rutile TiO2 (P42/mnm film in (110) orientation, epitaxial strain η = 0%, ideal rutile axes labeled so that a ≤ b) was studied in PBEsol on r2SCAN+rVV10 geometries (remark: not checked against measurements), where its average titanium Born charge along a equals 6.29 e, its mean Ti BEC along b equals 6.29 e, its site-averaged BEC of Ti along c equals 7.65 e, its average oxygen Born charge along a equals -3.14 e, its mean O BEC along b equals -3.14 e and its site-averaged BEC of O along c equals -3.83 e.

the O-transfer step from adsorbed HCO to the W(110) surface, HCO* → CH* + O* was studied in rev-vdW-DF2, where its C-O bond length in the transition state (breaking bond) equals 1.81 Å, its ν‡ (magnitude of the imaginary frequency, fixed slab) equals 449 1/cm, its total net Bader charge of the adsorbed species in the TS geometry equals -1.49 e and its ZPE correction to the forward barrier equals -0.05 eV.

Pca21-phase ZrO2 doped with 12.5% Y and 6.25% Ti (cation-site basis) and containing 3.12% compensating O vacancies (O-site basis) (fully relaxed Zr26Y4Ti2O62 supercell, one special quasi-random structure) was studied in LDA (remark: not checked against measurements; the polar phase is strongly distorted), where its ⟨ε∞⟩ equals 5.40.

W in an interstitial position (W_i) in monoclinic HfO2 (charge -1, spin 1/2, about C1 symmetry, nucleus: Hf with 7 O at 2.07 to 2.24 Å, 2.88 Å from the atom with the most spin) was studied in HSE06, where its N↑ − N↓ in the atom's Voronoi cell equals 0.017 electrons and its atomic d spin population ρd (PAW sphere) equals 0.017 electrons.

Substitutional Ca (CaSi) in diamond cubic Si (under the most favourable growth conditions for the dopant, Δμ_Ca = -1.27 eV and Δμ_Si = 0 eV relative to the elemental phases) was studied in r2SCAN with HSE06 band edges (remark: not converged with the cell's size; not checked against measurements), where its formation energy in the +2 charge state with the Fermi level at the valence band maximum equals 3.81 eV, its formation energy in the +1 charge state with the Fermi level at the valence band maximum equals 3.83 eV, its formation energy in the 0 charge state with the Fermi level at the valence band maximum equals 4.36 eV, its formation energy in the -1 charge state with the Fermi level at the valence band maximum equals 5.03 eV, its formation energy in the -2 charge state with the Fermi level at the valence band maximum equals 6.09 eV and its formation energy ΔEf with the Fermi level at the center of the bandgap equals 4.36 eV.

An O atom (bonded to 1 In and 3 Zn at 1.92 to 2.10 Å) in a-InZnO (In:Zn = 1:5) (defect-free quenched configuration #2) was studied in r²SCAN (remark: such values missed their lab check; a learned potential made the glass), where its ¹⁷O QCC (C_Q) equals -1.55 MHz and its quadrupolar asymmetry equals 0.28.

Within r2SCAN on r2SCAN+rVV10 geometries, a Zn atom (in CH3Zn; bonded to C, and to Co of the surface) of reacted ZnMe2 (split into CH3Zn (on Co) and CH3 (on Si)) on bare CoSi2(111), ending in a Si-Co-Si trilayer (coverage 0.91 per nm²) (remark: other products may be lower) is found to have a ground-state q_Bader(Zn) of 0.58 e, an atoms-in-molecules (AIM) charge on Zn with the core vacancy present and its charge counted of 0.90 e and an adsorbate Bader electron gain in the core-hole state (overstates charge transfer) of 0.69.

the reaction SiF* + H* → HF* + Si* on Si-terminated tetragonal MoSi2(112) was studied in r2SCAN+rVV10//rev-vdW-DF2 (remark: not checked against measurements; the surface itself rearranges), where its reaction energy with each species adsorbed separately equals 1.60 eV.

gaseous Rh(allyl)(CO)3 was studied in ωB97M-V//PBE0-D3(BJ), where its ground-state spin multiplicity (2S+1) equals 1.

Within PBEsol on r2SCAN+rVV10 geometries, a free-standing (110) film of 8 cation layers cut from zinc blende (F-43m) ZnO (clean slab, indexed to a 4.5 × 4.5 × 4.5 Å bulk cell) (remark: not checked against measurements) is found to have an E_surf (mean of both faces) of 1.04 J/m2, a ΔE vs. bulk WZ (P63mc) of 250.1 meV per cation, an energy of the crystal that it was cut from relative to the bulk wurtzite (P63mc) phase of 13.9 meV per cation and a magnitude of the vacuum-level offset between the two faces of 0.00 eV.

Ca-substituted wurtzite AlN, 6.25% on cation sites, with 2.08% of N sites vacant to compensate (fully relaxed Al45Ca3N47 supercell, one special quasi-random structure) was studied in r2SCAN+rVV10, where its vL along c at constant D equals 10.26 km/s.

the gas-phase dissociation Zr(OMe)4⁻ → Zr(OMe)3 + OCH3⁻ was studied in ωB97M-V//ωB97X-D3(BJ) (remark: not checked against measurements; the ion is at best metastable), where its dissociation energy (T = 0 K) equals 2.81 eV.

the reaction 2 Co(acac)2(g) + 9 AlH3(N(CH3)3)(g) → Co2Al9(s) + 5 N(CH3)3(g) + 4 CH3CHCH2(g) + 4 C2H4(g) + 4 HCN(g) + 8 CO(g) + 47/2 H2(g) (acac: acetylacetonate) was studied in r2SCAN+rVV10//rev-vdW-DF2 (remark: this method missed its lab check, putting depositions too far uphill), where its ΔE_rxn (electronic) equals 22.63 eV, its Gibbs reaction energy at 200 °C, all gases at 1 bar each equals -6.12 eV, its Gibbs reaction energy at 300 °C, all gases at 1 bar each equals -11.28 eV and its Gibbs reaction energy at 400 °C, all gases at 1 bar each equals -16.47 eV.

Within ωB97M-V/C-PCM//B3LYP-D4, the aqueous reaction H2O + Hf(OH)3(OHfF(OH)2) → HfF(OH)3 + Hf(OH)4 (undissociated molecules at 1 mol/L in pure water, no explicit solvent) (remark: checked against only a few measurements) is found to have a Gibbs free energy change for the reaction at 25 °C of -1.0 kJ/mol.

aluminum-substituted HfO2 in the ferroelectric o-phase (Pca21) with a cation doping level of 12.5%, a compensating vacancy concentration of 3.12% of O sites and sequential dopant filling of adjacent (001) cation layers (stress-free Hf28Al4O62 supercell, uniform polarization switching with interchange of the polar and nonpolar layers) was studied in r2SCAN+rVV10, where its average anion displacement during polarization switching, measured against the cations equals 0.399 Å and its effective charge per anion over the polarisation reversal path equals -1.91 e.

Within r2SCAN on r2SCAN+rVV10 geometries, reacted AlCl3 (split into AlCl (on Co) and 2 × Cl (on Co)) on pristine cobalt (0001) substrate (at a coverage of 1.19/nm²) (remark: other products may be lower) is found to have a work function after adsorption of 5.28 eV.

Within TASK on r2SCAN geometries, Si (Fd-3m) with Bi on 3.12% of the Si sites (1.5×10²¹ cm⁻³) (periodic array of neutral dopants, at the undoped r2SCAN lattice, no spin-orbit coupling) (remark: not checked against measurements) is found to have a ΔEC on doping, lowest sublevel of the split edge of -0.217 eV, a spectral weight of the lowest level of the split conduction band edge of 78 %, an energy shift on doping of the second-lowest component of the split conduction band minimum of 0.298 eV and an unfolding weight of the second CBM sublevel in order of increasing energy of 18 %.

Within r²SCAN, a Zn-for-Al substitution (ZnAl) in monoclinic Al7BN8 (space group #8) (ordered-alloy cell, site 4b, N coordination number 4, mean interatomic distance to these N atoms 1.90 Å) is found to have a N_unpaired (q = +3) of 0.0, a N_unpaired (q = +2) of 1, a N_unpaired (q = -1) of 0.0 and a m_loc(Zn), q = +2, PAW-sphere projection of 0.06 μB.

Within HSE06 + Boltzmann transport with a constant mean free path, orthorhombic Hf3AlN (hafnium aluminum nitride) (space group #63) (structure optimized with r2SCAN, axes chosen so that b > c > a) (remark: not checked against measurements) is found to have a three-axis average of the transverse orbital MR at a field-mean free path product of 100 T nm of 1.7 %, a three-axis average of the transverse orbital MR at a field-mean free path product of 1000 T nm of 52 %, a longitudinal orbital MR (three-axis average, field × mean free path = 100 T nm) of 0.69 % and a longitudinal orbital MR (three-axis average, field × mean free path = 1000 T nm) of 18 %.

An Al atom (in AlCl2; bonded to 2 Cl, and to 2 O of the surface) of reacted AlCl3 (split into AlCl2 (on O) and Cl (on Si)) on dried a-SiO2 slab with a free OH coverage of 1.4 nm⁻² and strained Si exposed at the surface (at a coverage of 0.69/nm²) was studied in r2SCAN on r2SCAN+rVV10 geometries (remark: one small patch, and a learned potential made the glass; the surface is metastable, as it has a lower form; other products may be lower), where its ground-state q_Bader(Al) equals 2.44 e, its atoms-in-molecules (AIM) charge on Al with the core vacancy present and its charge counted equals 2.75 e and its adsorbate Bader electron gain in the core-hole state (overstates charge transfer) equals 0.27.

Within rev-vdW-DF2, SiH2F2 on Si-terminated tetragonal WSi2(112) (remark: this method missed its lab check on binding energies) is found to have a harmonic ΔG_ads at 200 °C, 10 Pa of 0.84 eV, a harmonic ΔG_ads at 300 °C, 10 Pa of 1.05 eV and a harmonic ΔG_ads at 400 °C, 10 Pa of 1.26 eV.

Within r²SCAN, Mg-doped, O-deficient tetragonal HfO2 (P42/nmc) with Mg on 3.12% of cation sites and compensating vacancies on 1.56% of O sites (epitaxial constraint: polar phase (001), biaxial strain -1%, orientation of lowest energy for this phase, 1 SQS, Hf31MgO63) (remark: not checked against measurements; the tetragonal cell is distorted, and is tetragonal only on average) is found to have a shortest pseudocubic lattice parameter of 4.977 Å, a second-longest pseudocubic lattice parameter of 5.125 Å and a largest pseudocubic lattice parameter of 5.187 Å.

Within HSE06, tetragonal BaCu8P4 (barium copper phosphide) (space group #87) (r²SCAN geometry) is found to have a G/A (ballistic) across (001) of 0.483 ×10¹⁵ S/m², a G/A (ballistic) across (100) of 0.251 ×10¹⁵ S/m², a G/A (ballistic) across (110) of 0.255 ×10¹⁵ S/m², a G/A (ballistic) across (101) of 0.466 ×10¹⁵ S/m² and a G/A (ballistic) across (111) of 0.452 ×10¹⁵ S/m².

the reaction SiH2Cl2* → SiHCl2* + H* on Si-terminated C54-TiSi2(111) precovered with 3.7 N(CH3)2 per nm² (1.36 nm² cell) was studied in r2SCAN+rVV10//rev-vdW-DF2 (remark: not checked against measurements; an adsorbed state may be short-lived; it may split as it lands; the layer rearranges into a higher form than its reference, and a lower one may exist), where its reaction energy with each species adsorbed separately equals -0.48 eV.

Within r²SCAN, a S-for-O substitution (SO) in bixbyite In2O3 (space group #206) (charge +2, atom: S with 1 O at 1.68 Å and 3 In at 2.37 to 2.63 Å, part of the defect) is found to have a S Bader charge q (ground state) of -0.06 e.

Within PBEsol, cubic InP (indium phosphide) (space group #216) (under uniaxial strain perpendicular to (110), in-plane lattice parameters fixed) is found to have a true tensile stress at 18% strain of 12.5 GPa, a true tensile stress at 21% strain of 13.1 GPa, a true tensile stress at 24% strain of 13.4 GPa, a true tensile stress at 27% strain of 13.3 GPa, a true tensile stress at 30% strain of 13.1 GPa and a true tensile stress at 33% strain of 12.7 GPa.

An O atom (bonded to 3 In and 1 Ga; 3.24 Å from the defect) at an O vacancy holding one H (charge -1; as H on metal; the missing O was bonded to 3 In and 1 Ga; nearest metals Ga at 1.6 Å, In at 1.7 Å, In at 2.3 Å, In at 2.5 Å and Ga at 3.7 Å) in amorphous multicomponent oxide with In, Ga and Zn cations in a mole ratio of 3:2:1 was studied in r²SCAN (remark: such values missed their lab check; a learned potential made the glass; it may ionize in a larger cell; metals trap two of the electrons, and in HSE06 such forms are almost never as stable as charge +1), where its ¹⁷O QCC (C_Q) equals -2.08 MHz and its quadrupolar asymmetry equals 0.87.

cubic Ni-Al compound NiAl (space group #221) ((110)[1-11] shear loading, all other σij = 0) was studied in r²SCAN (remark: not checked against measurements), where its shear strain (engineering) at peak stress equals 33.9 %.

Within r²SCAN, Cl substituting for Si at the coincidence interface of tetragonal WSi2(110) with Si-terminated 3C-SiC(111) (Γ = 1/0.71 atoms/nm², 4:9 interface supercell, twisted by 0.2°, SiC lattice strained -1.7% and -2.5%) (remark: this method missed its lab check; an idealized interface, with no sites tried inside the SiC) is found to have a solute-induced change in the work of separation per solute atom in the Rice-Wang model, solute on the WSi2 side after fracture (negative = embrittling) of -1.92 eV and an areal change in work of separation caused by the solute (negative if embrittling), solute on the WSi2 fracture surface of -0.43 J/m2.

the product-side complex on the gas-phase ligand-exchange pathway from MoO2Cl2 + Si2H6 to MoH(O)2Cl + SiH3SiH2Cl (total electron spin 0) was studied in ωB97M-V//ωB97X-D3(BJ) (remark: not checked against measurements), where its enthalpy minus the summed enthalpies of the isolated reactants, all at 298 K equals 16.7 kJ/mol.

Within ωB97M-V//ωB97X-D3(BJ), gaseous B(SiH3) (name: (silyl)boron) (remark: a structure keeps a stray imaginary mode) is found to have a weight of B-centered 2p orbitals in the vertical-ionization hole orbital of 49 %, a weight of B-centered 2s orbitals in the vertical-ionization hole orbital of 24 %, a weight of Si-centered 3p orbitals in the vertical-ionization hole orbital of 12 %, a weight of H-centered 1s orbitals in the vertical-ionization hole orbital of 7 %, a hole-orbital weight outside the occupied free-atom shells (vertical ionization) of 8 % and a hole-orbital RMS radius (vertical ionisation) of 1.6 Å.

Within PBEsol, monoclinic (P21/c) HfO2 with Ca on 3.12% of the cation sites and compensating vacancies on 1.56% of the O sites (clamped to the polar phase's (111) plane at +1% biaxial strain, in its own lowest orientation, one quasi-random Hf31CaO63 cell) (remark: not checked against measurements) is found to have a mean static relative permittivity at constant strain of 19.0, a static κ normal to the film at fixed strain, with the long axis about 55° and the 2-fold axis about 55° off the film normal and the normal in the obtuse angle of 20.6, a ⟨ε∞⟩ of 5.07, a lowest principal static dielectric constant at constant strain of 16.3, an intermediate principal low-frequency dielectric constant at constant strain, ionic plus electronic of 19.7 and a greatest principal value of the static relative permittivity tensor at zero strain change of 20.9.